{"compound": "low-density amorphous InGaZnO4 (5.53 g/cm³) with one O atom replaced by F", "system": "O site with Ga–O = 1.85 Å and Zn–O = 1.87, 1.97 Å before defect formation", "method": "hybrid DFT (HSE06)", "remark": "a learned potential made the glass; not checked against measurements; one site in one model; may include the glass's own relaxation", "reaction energy of filling the O vacancy (negative if favourable) (from ½F2, charge +2 when empty and +1 when filled, Fermi level at the conduction band minimum) [eV]": -4.32}
{"compound": "Cl on O's site in amorphous In-Ga-Zn oxide (In:Ga:Zn = 10:1:1)", "system": "at an O site originally bonded to Ga at 1.86 Å, Ga at 1.87 Å, Zn at 1.97 Å", "method": "HSE06 (relaxed in HSE06)", "remark": "a learned potential made the glass; not checked against measurements; one site in one model", "reaction energy of filling the O vacancy (negative if favourable) (from ½Cl2, charge 0 when empty and +1 when filled, Fermi level at the conduction band minimum) [eV]": -3.22, "reaction energy of filling the O vacancy (negative if favourable) (from ½Cl2, charge +2 when empty and +1 when filled, Fermi level at the conduction band minimum) [eV]": -1.41}
{"compound": "N-doped amorphous Ga-Zn-O (one N_O, Ga:Zn = 5:1)", "system": "at an O site with original bond lengths of 1.81 and 1.92 Å (Ga–O) and 2.02 Å (Zn–O)", "method": "HISS", "remark": "a learned potential made the glass; not checked against measurements, and a related check on crystals missed; one site in one model", "reaction energy of filling the O vacancy (negative if favourable) (from ½N2, charge 0 when empty and -1 when filled, Fermi level at the conduction band minimum) [eV]": -0.92, "reaction energy of filling the O vacancy (negative if favourable) (from ½N2, charge +2 when empty and -1 when filled, Fermi level at the conduction band minimum) [eV]": -3.14}
{"compound": "Cl on O's site in amorphous In-Ga-Zn oxide (In:Ga:Zn = 1:1:2)", "system": "at an O site originally bonded to Zn at 1.93 Å, Zn at 2.01 Å, In at 2.08 Å, Zn at 2.11 Å", "method": "hybrid DFT (HSE06)", "remark": "a learned potential made the glass; not checked against measurements; one site in one model; includes a lasting rearrangement of the glass", "reaction energy of filling the O vacancy (negative if favourable) (from ½Cl2, charge 0 when empty and +1 when filled, Fermi level at the conduction band minimum) [eV]": -1.51}
{"compound": "F-doped amorphous Ga-Zn-O (one F_O, Ga:Zn = 2:1)", "system": "at an O site with original bond lengths of 1.82 and 1.95 Å (Ga–O) and 1.98 Å (Zn–O)", "method": "HSE06 (relaxed in HSE06)", "remark": "a learned potential made the glass; not checked against measurements; one site in one model", "reaction energy of filling the O vacancy (negative if favourable) (from ½F2, charge 0 when empty and +1 when filled, Fermi level at the conduction band minimum) [eV]": -3.84, "reaction energy of filling the O vacancy (negative if favourable) (from ½F2, charge +2 when empty and +1 when filled, Fermi level at the conduction band minimum) [eV]": -4.76}